Simulation summary

Task: estimate the HSE06 result for H-containing S_Si complex near the SiO₂/Si(001) interface (model no. 3) (3.7 Å into the Si from interface 1) (remark: one site in one model; not checked against measurements).
Answer: passivation energy relative to H₂ molecules (negative if exothermic) with the Fermi level at Si midgap -0.65 eV